DFT results

1. a-InGaZnO4 at a low density of 5.24 g/cm³, Zn atom (bonded to 4 O; 3.36 Å from the defect) at interstitial H (charge -1; as H on metal; nearest metals In at 1.9 Å, In at 2.1 Å, Ga at 3.1 Å, Ga at 3.1 Å and Zn at 3.4 Å): HSE06 on r²SCAN geometries (remark: such values missed their lab check; a learned potential made the glass; usually not the lowest form at this charge) C_Q(⁶⁷Zn) 25.9 MHz